Simulation summary

| Formula | Space group | Functional | V/N [Å³ per atom] |
|---|---|---|---|
| Si2As2O | Cmc21 | PBEsol | 19.7 |